First-principles data

SrNb8O14 (Pbam), (101) surface by r²SCAN → γ_surf 1.49 J/m^2
ErBO3 (C2/c), (010) surface by r2SCAN+rVV10 → γ_surf 1.15 J/m^2
NiCaGe2 (#63), (110)-oriented surface, non-spin-polarized by r²SCAN → γ_surf 0.94 J/m^2
B33 PtHf (#63), (010)-oriented surface by r²SCAN → γ_surf 1.85 J/m^2
lithium ruthenate (Li2RuO3) (#12), (10-1)-oriented surface by r²SCAN → γ_surf 0.99 J/m^2
CsBeBr3 (R3m), (22-43) surface by r2SCAN+rVV10 → γ_surf 0.21 J/m^2
Ga2Sc5Sb (#140), (102)-oriented surface by r2SCAN+rVV10 → γ_surf 1.37 J/m^2
AlCu5Pt4 (#2), (10-2)-oriented surface by r²SCAN → γ_surf 1.68 J/m^2
Y2Si3O3N4 melilite, (201)-oriented surface by r²SCAN → γ_surf 1.80 J/m^2
Bi2Pd2Sr (#11), (11-2)-oriented surface by r2SCAN+rVV10 → γ_surf 0.84 J/m^2
germania (GeO2) (#122), (101)-oriented surface by r²SCAN (remark: may be polar) → γ_surf 2.05 J/m^2
Sn4RhNi (#123), (100)-oriented surface, non-spin-polarized by r²SCAN → γ_surf 0.81 J/m^2
Ta3GeC2 (#194), (20-23)-oriented surface by r²SCAN → γ_surf 1.96 J/m^2
perovskite bismuth indate (#33), (110)-oriented surface by r²SCAN → γ_surf 0.85 J/m^2
AgOF (#14), (101)-oriented surface by r²SCAN (remark: may be polar) → γ_surf 0.36 J/m^2
Mo6Nb (#166), (01-18)-oriented surface by r²SCAN → γ_surf 3.30 J/m^2
AlInO3 (#194), (10-12)-oriented surface by r2SCAN+rVV10 → γ_surf 1.69 J/m^2
InAu4Sb3 (#65), (010)-oriented surface by r2SCAN+rVV10 → γ_surf 0.65 J/m^2
AlDy2Ge (#38), (001)-oriented surface by r²SCAN → γ_surf 0.97 J/m^2
pyrite-type zinc diselenide, (511)-oriented surface by r²SCAN → γ_surf 0.34 J/m^2
CdBeS2 (Pna21), (210) surface by r²SCAN → γ_surf 0.50 J/m^2
Cs2PSe5 (#2), (201)-oriented surface by r2SCAN+rVV10 → γ_surf 0.22 J/m^2
SnGeSe2 (Pm), (001) surface by r2SCAN+rVV10 → γ_surf 0.28 J/m^2
Ba3Bi5 (Fdd2), (031) surface by r2SCAN+rVV10 → γ_surf 0.51 J/m^2